Simulation summary

r2SCAN predicts that Ta3N5 (tantalum(V) nitride) in Cmcm, no. 63 (uniaxial strain ∥ [100]: -1.5%) has a conduction-band effective mass of 0.45 m0.

r2SCAN predicts that BaBi2O4 in Cmcm, no. 63 has a conduction-band effective mass of 0.62 m0.